low-density a-InGaZnO₄ (ρ = 5.24 g/cm³), Zn atom (neighbours O at 1.96, 1.98 and 1.98 Å; nearest metal Zn at 2.94 Å; 1.77 Å from the defect) at an O vacancy (charge +1; the missing O was bonded to 2 Ga and 1 Zn; nearest metals Zn at 1.8 Å, Ga at 1.8 Å, Ga at 2.8 Å, Ga at 3.7 Å and In at 3.9 Å) by r2SCAN (remark: a learned potential made the glass; this form is never the stable one in HSE06) -> local s spin magnetization inside the PAW sphere 0.020 electrons, p-orbital spin population in the atom's PAW sphere 0.022 electrons, d spin density integrated over the atom's PAW sphere 0.012 electrons
OH-terminated amorphous HfO₂ (6.7 OH nm⁻²), reaction O-H* + ZrCl4 → O-ZrCl3* + HCl, A = 1.19 nm² per cell by HSE06-D3(BJ)//r2SCAN+rVV10 (remark: r2SCAN+rVV10 missed its lab check on barriers; one patch of a glass that a learned potential made) -> energy of the transition state with respect to the separated reactants -1.86 eV
Ge-doped polar orthorhombic (Pca2_1) ZrO₂ with Ge on 6.25% of the cation sites and uncompensated vacancies on 1.56% of the O sites, unstressed, disorder represented by a single Zr₃₀Ge₂O₆₃ quasirandom cell by LDA (remark: not checked against measurements) -> Hill-averaged bulk modulus 206 GPa, shear modulus G (VRH) 97 GPa
Si, substitutional Mn impurity, charge +1, spin 1, about Td symmetry, nucleus: Si with 4 Si at 2.35 to 2.36 Å, 3.88 Å from the atom with the most spin, mean of 12 alike by PBEsol on HSE06 geometries (remark: may be spin-contaminated; the isotropic part lacks core polarization) -> ²⁹Si isotropic hyperfine coupling constant -6.16 MHz, anisotropic ²⁹Si hyperfine constant b (A∥ = a + 2b) 0.24 MHz
Mo(110)-(2×1) with 0.5 ML of O in threefold hollow sites, surface Mo atom (bonded to 2 O and 10 Mo; 1.1 Å below the surface's top heavy atom; one of 8 alike) by PBEsol ΔSCF on r2SCAN+rVV10 geometries -> Mo 3d5/2 BE (vs. EF, one-point calibration to experiment) 228.22 eV, Mo 3d5/2 BE shift from the substrate signal 0.33 eV
SiH₄ adsorbed on the clean Ti(0001) surface, coverage 0.84 per nm², reacted: split into SiH (on Ti) and 3 × H (on Ti), 3 Si-H bonds opened by r2SCAN+rVV10 (remark: the slab's magnetism is unchecked; the slab's magnetism is probably much exaggerated) -> non-local dispersion part of the adsorption energy -0.25 eV
OH-terminated amorphous SiO₂ (4.1 OH nm⁻²), MoO2Br2 adsorbed, A = 1.45 nm² per cell by transition-state theory on rev-vdW-DF2//r2SCAN+rVV10 (remark: not checked against measurements; one patch of a glass that a learned potential made; the slab has a lower form) -> Arrhenius E_des for intact molecular desorption at 250 °C 0.72 eV, base-10 logarithm of the rate constant for desorption of the intact molecule in s⁻¹ at 150 °C 9.3, base-10 logarithm of the rate constant for desorption of the intact molecule in s⁻¹ at 250 °C 10.9, base-10 logarithm of the rate constant for desorption of the intact molecule in s⁻¹ at 350 °C 12.0, base-10 logarithm of the rate constant for desorption of the intact molecule in s⁻¹ at 450 °C 12.8
amorphous HfO₂ film on amorphous InGaZn₄O₇, model's 2 O atoms bonded to two Ga and two Zn in the amorphous InGaZn4O7 in a stack by PBEsol on HSE06 geometries (remark: atoms' shifts narrowly missed their lab check; one small model of the interface) -> average O 1s binding-energy shift in the initial-state approximation, referenced to the mean of the oxygen atoms inside the amorphous InGaZn₄O₇ 0.60 eV, lowest initial-state O 1s BE shift with respect to the average line position inside the a-InGaZn₄O₇ 0.33 eV, max. initial-state O 1s BE shift (vs. mean BE inside the a-InGaZn₄O₇) 0.88 eV
gaseous TiMe2, name: dimethyltitanium by ωB97M-V//ωB97X-D3(BJ) -> multiplicity of the most stable spin state 3
gas-phase dissociative ionization e⁻ + NbO(OMe)3 → NbO(OMe)2 + OCH3⁺ (rearranged) + 2 e⁻ by B2GP-PLYP-D3(BJ)//ωB97X-D3(BJ) (remark: not checked against measurements) -> Eth (thermochemical, 0 K) 11.87 eV
amorphous oxide with a metal composition of In:Ga:Zn = 5:1:3, In atom (bonded to 5 O; 2.81 Å from the defect) at interstitial H (charge -1; as a hydroxyl; nearest metals Ga at 2.4 Å, Ga at 2.6 Å, Zn at 2.6 Å, In at 2.7 Å and In at 2.8 Å) by HSE06 on r2SCAN geometries (remark: such values missed their lab check, which had only other elements; a learned potential made the glass; it may ionize in a larger cell; metals trap two of the electrons, and in HSE06 such forms are almost never as stable as charge +1; includes a lasting rearrangement of the glass) -> quadrupole coupling constant C_Q of ¹¹⁵In -140 MHz
bare (0001) surface of α-Al₂O₃, C atom (bonded to 3 H and N; one of 2 alike) of intact adsorbed SiMe3(NMe2), 0.73 nm⁻² coverage by r2SCAN+rVV10 -> r(C-H) 1.09 Å, r(C-N) 1.49 Å, z coordinate relative to the highest non-hydrogen atom of the slab without adsorbate 2.7 Å
gaseous WOF4(SMe2) by PBE0-D3(BJ) -> dipole moment 4.60 D, energy of the highest occupied molecular orbital -7.88 eV, calculated HOMO–LUMO gap 4.71 eV, zero-point vibrational energy (ZPVE) 237.9 kJ/mol, entropy at 298 K and standard pressure 468 J/(mol K), harmonic vibrational frequency of the most intense IR band 670 cm⁻¹
CsCl-type LuMg, r2SCAN-optimized geometry by LAK + Boltzmann transport with a constant mean free path (remark: not checked against measurements) -> relative resistivity change in a transverse magnetic field (orbital effect, averaged over three axes, B times mean free path of 100 T nm) 1.1 %, relative resistivity change in a transverse magnetic field (orbital effect, averaged over three axes, B times mean free path of 1000 T nm) 25 %, ordinary (orbital) longitudinal magnetoresistance averaged over three axes at a field–mean-free-path product of 100 T nm 0.53 %, ordinary (orbital) longitudinal magnetoresistance averaged over three axes at a field–mean-free-path product of 1000 T nm 5.6 %
O-site F dopant in amorphous InGaZnO (In/Ga/Zn = 3/1/1), 3-fold O site, pre-defect distances 1.85/1.95 Å to Ga and 2.16 Å to In by DD-PBE0 (remark: a learned potential made the glass; not checked against measurements; one site in one model) -> O vacancy filling energy relative to ½F₂ (q = 0 empty, q = +1 filled, EF at the CBM, negative if exothermic) -5.32 eV, O vacancy filling energy relative to ½F₂ (q = +2 empty, q = +1 filled, EF at the CBM, negative if exothermic) -3.57 eV
C on O's site in a stack of orthorhombic Hf0.5Zr0.5O2 between TiN(111) electrodes with 5.6 more O per nm², 1.4 Å from the electrode's outer plane at interface 1, at a site bonded to 2 Hf + 3 Ti, 6.3×10¹³ per cm² by r2SCAN (remark: one site in one model; not checked against measurements) -> energy of formation with respect to graphite and isolated O₂ molecules, with the Fermi level set by the electrode 3.55 eV
N on O's site in amorphous In-Zn oxide (In:Zn = 2:1), at an O site originally bonded to Zn at 2.09 Å, In at 2.15 Å, In at 2.17 Å, In at 2.21 Å, Fermi level at the conduction band minimum, against ½N2 and ½O2 by r2SCAN (remark: a learned potential made the glass; not checked against measurements, and a related check on crystals missed; a single hole may be bound too weakly; one site in one model) -> E^f (q = 0) 4.61 eV
wet-etch step in which HF in water breaks the Si-O bond of the SiO₂ cluster model SiF₃-OSi(OH)₂F, 1 M etchant, 3 more waters treated explicitly, associative channel by r2SCAN-D4/SMD//B3LYP-D4 (remark: this method missed its lab check) -> activation free energy at 25 °C (largest rise from the reactants or any earlier minimum) 22.4 kJ/mol, log₁₀(k_TST/s⁻¹) per bond (25 °C, [etchant] = 1 M) 8.9
the transition state of the gas-phase silylation CuCl + Si2Cl6 → Cu(SiCl3) + SiCl4, singlet path by ωB97X-D3(BJ) -> r(Si–Cl) for the bond being formed 2.58 Å, Si–Cl Mayer bond order (forming bond) 0.39
hcp Co (space group P63/mmc), Fe on Co's site by RPBE (remark: this method missed its lab check) -> minimum principal component of the elastic dipole tensor (positive = expansive) 0.8 eV, middle principal value of the elastic dipole tensor Pij (positive = expands the crystal) 0.8 eV, P1 (elastic dipole principal values ordered P1 ≥ P2 ≥ P3, positive for dilatation of the crystal) 2.4 eV
InGaZnO₄ (R3m) doped with titanium to 7.7×10²⁰ atoms/cm³ (6.25% of the gallium sites), Ga and Zn on separate crystal planes, periodically arranged neutral dopants, cell fixed to the undoped r2SCAN one, spin-orbit interaction omitted by TASK on r2SCAN geometries (remark: not checked against measurements; dopant states pin the Fermi level, so the carrier count is an estimate) -> mean energy of the fourth-lowest Ti d level in the conduction band (above the valence band edge) 5.74 eV, bottom of the fourth-lowest Ti d level in the conduction band (above the valence band edge) 5.44 eV, top of the fourth-lowest Ti d level in the conduction band (above the valence band edge) 5.97 eV, filling of the fourth-lowest Ti d level in the conduction band 0.0 %, share on Ti of the fourth-lowest Ti d level in the conduction band 38 %
elementary step *SiH₂Br → *SiHBr + *H on the Si/Ti-terminated (131) facet of TiSi₂ (C54 structure, a < b < c) by r2SCAN+rVV10//rev-vdW-DF2 (remark: not checked against measurements) -> ΔrE for separately adsorbed species -0.39 eV
reaction Ru(EtCp)(dmpd)* + O* → Ru(CH3C(CH)CHC(CH2)CH3)(EtCp)* + OH* on Ru(0001), dmpd: 2,4-dimethylpentadienyl by rev-vdW-DF2 -> stretched C-H bond length in the TS geometry (bond breaking) 1.44 Å, forming H-O bond distance at the TS 1.24 Å, ν‡ (magnitude of the imaginary frequency, fixed slab) 1378 cm⁻¹, q_Bader(ads) at the TS -0.64 e, ZPVE correction to the forward barrier height -0.12 eV
wurtzite ZnO (space group P63mc), Pd on Zn's site, net spin 2 μB at charge +2 and 3 μB at charge +1 by HSE06 (remark: a lower electronic state was found; such energies were too low in their lab check) -> vertical transition energy for radiative electron capture, initial charge state +2 0.79 eV, E_abs for hole photoemission to the valence band from q = +2 (vertical) 1.76 eV